Simulation summary

- BeCd$_4$SSe$_4$ [I$\bar{4}$]: r²SCAN formation energy -0.78 eV per atom
- AgCoLa$_2$ [P2$_1$/m]: r2SCAN+rVV10 formation energy -0.08 eV per atom
- tetragonal GeS$_2$ [I$\bar{4}$2d]: LDA (remark: doubtful: it relaxed to a cell whose proportions differ from the given one's by over 8%) formation energy -0.42 eV per atom [experiment: GeS2 (phase not stated): formation enthalpy -125.4 kJ/mol (298 K)]
- Sb2SeTe2 [P-1]: r2SCAN+D3(BJ) formation energy -0.17 eV per atom